Computed values

We ran HSE06 hybrid DFT on ordered Mg$_{0.5}$Zn$_{0.5}$S (110) [I$\bar{4}$2d] (7.8 Å film) and found that its theoretical band gap is 4.0 eV.